DFT results

[r²SCAN] amorphous InGaZnO4 (cooled at 3 K/ps), Zn atom (neighbours O at 1.94, 1.94, 1.99 and 2.05 Å; H at 2.13 Å; nearest metal Zn at 2.81 Å; 2.13 Å from the defect) at interstitial H (charge 0; as H on metal; nearest metals Zn at 1.8 Å, Zn at 2.1 Å, In at 2.6 Å, Zn at 2.8 Å and In at 3.1 Å) (remark: a learned potential made the glass; the structure isn't a minimum in HSE06; this form is never the stable one in HSE06): s-orbital spin population in the atom's PAW sphere = -0.006 electrons, l = 1 projected spin population in the atom's PAW augmentation sphere = -0.005 electrons, d component of the site-projected spin magnetisation (PAW sphere) = 0.018 electrons
[r²SCAN] amorphous multicomponent oxide with In, Ga and Zn cations in a mole ratio of 1:3:2, O atom (neighbours Ga at 1.83 Å (which has 3 O), Ga at 1.87 Å (4 O), Zn at 1.99 Å (4 O); 2.79 Å from the defect) at an O vacancy (charge +1; the missing O was bonded to 3 Ga; nearest metals Ga at 1.7 Å, Ga at 1.7 Å, Zn at 3.1 Å, Ga at 3.3 Å and Zn at 3.3 Å) (remark: a learned potential made the glass; this form is never the stable one in HSE06): s-orbital spin population in the atom's PAW sphere = 0.004 electrons, l = 1 projected spin population in the atom's PAW augmentation sphere = 0.050 electrons
[LAK on r²SCAN geometries] amorphous multicomponent oxide with In, Ga and Zn cations in a mole ratio of 5:1:6, In atom (neighbours O at 2.12, 2.17, 2.18, 2.18, 2.24 and 2.24 Å; nearest metal Zn at 2.88 Å; 3.36 Å from the defect) at interstitial H (charge 0; as H on metal; nearest metals Zn at 1.7 Å, In at 2.5 Å, Zn at 3.1 Å, In at 3.1 Å and In at 3.3 Å) (remark: a learned potential made the glass; the structure isn't a minimum in HSE06; this form is never the stable one in HSE06): s-orbital spin population in the atom's PAW sphere = -0.002 electrons, l = 1 projected spin population in the atom's PAW augmentation sphere = -0.002 electrons, d component of the site-projected spin magnetisation (PAW sphere) = 0.000 electrons
[LAK on r²SCAN geometries] Ga2O3 in the amorphous state, Ga atom (neighbours O at 1.83, 1.89, 1.93, 2.02 and 2.07 Å; nearest metal Ga at 2.90 Å; 5.22 Å from the defect) at an O vacancy (charge +1; the missing O was bonded to 3 Ga; nearest metals Ga at 1.9 Å, Ga at 2.3 Å, Ga at 2.5 Å, Ga at 2.7 Å and Ga at 2.9 Å) (remark: a learned potential made the glass; the structure isn't a minimum in HSE06; this form is never the stable one in HSE06): s-orbital spin population in the atom's PAW sphere = 0.002 electrons, l = 1 projected spin population in the atom's PAW augmentation sphere = 0.001 electrons, d component of the site-projected spin magnetisation (PAW sphere) = 0.001 electrons
[r²SCAN] amorphous indium-gallium oxide (1:2 In:Ga), In atom (neighbours O at 2.11, 2.17 and 2.23 Å; H at 2.11 Å; nearest metal Ga at 3.19 Å; 2.07 Å from the defect) with the most spin in its sphere at an O vacancy holding one H (charge 0; as H on metal; the missing O was bonded to 1 In and 3 Ga; nearest metals Ga at 2.1 Å, In at 2.1 Å, Ga at 2.3 Å, Ga at 2.4 Å and Ga at 3.3 Å) (remark: a learned potential made the glass; this form is never the stable one in HSE06): s-orbital spin population in the atom's PAW sphere = 0.212 electrons, l = 1 projected spin population in the atom's PAW augmentation sphere = 0.079 electrons, d component of the site-projected spin magnetisation (PAW sphere) = -0.004 electrons
[r²SCAN] amorphous indium-zinc oxide (1:2 In:Zn), In atom (neighbours O at 2.07, 2.08, 2.14, 2.15 and 2.17 Å; nearest metal Zn at 2.94 Å; 4.42 Å from the defect) at an O vacancy (charge +1; the missing O was bonded to 1 In and 3 Zn; nearest metals Zn at 1.9 Å, Zn at 2.5 Å, In at 2.5 Å, Zn at 2.7 Å and Zn at 3.0 Å) (remark: a learned potential made the glass; this form is never the stable one in HSE06): s-orbital spin population in the atom's PAW sphere = 0.000 electrons, l = 1 projected spin population in the atom's PAW augmentation sphere = -0.001 electrons, d component of the site-projected spin magnetisation (PAW sphere) = 0.001 electrons
[LAK on r²SCAN geometries] amorphous indium-zinc oxide (1:3 In:Zn), In atom (neighbours O at 2.17, 2.23, 2.23, 2.25, 2.28 and 2.31 Å; nearest metal Zn at 2.89 Å; 4.71 Å from the defect) at an O vacancy (charge +1; the missing O was bonded to 1 In and 3 Zn; nearest metals In at 1.9 Å, Zn at 2.2 Å, Zn at 2.5 Å, Zn at 2.5 Å and In at 3.3 Å) (remark: a learned potential made the glass; it may ionize in a larger cell; this form is never the stable one in HSE06): s-orbital spin population in the atom's PAW sphere = 0.008 electrons, l = 1 projected spin population in the atom's PAW augmentation sphere = 0.000 electrons, d component of the site-projected spin magnetisation (PAW sphere) = 0.000 electrons
[HSE06 on r²SCAN geometries] amorphous gallium-zinc oxide (1:5 Ga:Zn), O atom (neighbours Zn at 1.93 Å (which has 3 O), Zn at 1.95 Å (4 O), Zn at 2.00 Å (4 O), Zn at 2.14 Å (5 O); 3.65 Å from the defect) at an O vacancy (charge +1; the missing O was bonded to 5 Zn; nearest metals Zn at 2.2 Å, Zn at 2.2 Å, Zn at 2.3 Å, Zn at 2.4 Å and Zn at 2.7 Å) (remark: a learned potential made the glass; it may ionize in a larger cell; this form is never the stable one in HSE06): s-orbital spin population in the atom's PAW sphere = 0.005 electrons, l = 1 projected spin population in the atom's PAW augmentation sphere = 0.042 electrons